According to DFT-HSE06, Cd incorporated on the W sublattice (site 2 of 2) in monoclinic tungstia [P21/c, #14] (site fraction 1/8) (remark: doubtful: it includes the strain energy of another functional's geometry) has a substitutional energy of 12.22 eV.
According to DFT-PBEsol, Hf incorporated on the Ir sublattice (13-fold site) in Ir3Si [I4/mcm, #140] (site fraction 1/24) has a substitutional energy of -1.27 eV.